Q: What does rev-vdW-DF2 give for the band of the symmetric Ge-B stretch of BH2 bonded to two Ge (one mode per cell) at the reacting site after the step B2H6(g) → BH3* + BH3(g) (at the two atoms of one dimer (bare Ge and bare Ge)) on otherwise H-covered Si(001)-2×1, with its top layer of Ge (2.4 nm² per periodic cell) (remark: the product may have lower forms)?
A: The mean bond distance of the stretching bonds is 2.194 Å.

Q: What does HSE06-D3(BJ) give for the band of the antisymmetric N-H stretch of NH2 bonded to Si (4 modes per cell) at the reacting site after the step N-H* + HfCl4 → N-HfCl3* + HCl on low-cristobalite SiO$_{2}$(101) (NH$_{2}$ coverage: 4.9 nm⁻²) (1.6 nm² per periodic cell) (remark: one of several forms of this termination; the product may have lower forms)?
A: The mean bond distance of the stretching bonds is 1.011 Å.